First-principles data

| Formula | Space group | Method | Bulk modulus [GPa] |
|---|---|---|---|
| K$_2$TiBr$_4$I$_2$ | C2/m | PBEsol | 11 |
| SrCoO$_6$At | P312 | PBEsol | 99 |